Calculated properties

missing O atom near the interface of an Al2SiO5 film on GaN(0001) (3.7 Å from interface 2 into the amorphous Al2SiO5, N-polar (000-1) GaN/Al2SiO5 interface, site with 1 Al + 1 Si neighbours) was studied in DFT-r2SCAN (remark: one site in one model; shallow levels aren't counted; includes a wider rearrangement of the stack; a lower structure may be missing), where its stable charge across the gap of GaN equals 2 e.